Calculated properties

Calculations on cubic InZr7N8 (Fm-3m) with r²SCAN yield a ΔH_f of -1.60 eV atom⁻¹.
With r2SCAN+rVV10, we obtain for the (10-11) surface of GeSb4Se7 (P-3m1) (remark: perhaps lowered by a distortion) a surface energy σ of 0.33 J/m².
Calculations on tetragonal Sc2MoO6 (P42/mnm) with r2SCAN+rVV10, without spin-orbit coupling, averaged at 300 K, over all directions yield an average hole effective mass of 2.11 m₀.
Calculations on ZnIn2GeO6 (R3) with an optimally tuned hybrid with spin-orbit coupling yield a calculated band gap of 3.76 eV.
With r²SCAN, we obtain for a (011) slab of orthorhombic HfAsTe (Immm) a surface energy σ of 0.33 J/m².
Calculations on orthorhombic Na2CuO2 (Immm) with r²SCAN yield a shear modulus of 26 GPa and a Young's modulus E of 70 GPa.
Calculations on hexagonal Y3Sc2Ge3 (P63/mcm) with r²SCAN yield a ΔH_f of -0.92 eV atom⁻¹.
With the study of adsorption in BEEF-vdW (on RPBE's structures), we obtain for the (131) surface of TiPd5 (Cmmm) (slab: large) a BEEF-vdW ensemble standard deviation of the CO adsorption energy of 0.21 eV.
With HSE06, we obtain for monoclinic Y2ZrO5 (C2/c) a calculated direct gap E_g^dir of 4.88 eV.
With r²SCAN, we obtain for orthorhombic Nb2Pd3Se8 (Pbam) a calculated band gap of 0.70 eV.
Calculations on tetragonal V4Zn5 (I4/mmm) with r²SCAN yield an area fraction of {001} facets in the Wulff shape of 12 %.
With r²SCAN, we obtain for trigonal Ti3N2H (P-3m1) a V/N of 9.4 A^3/atom.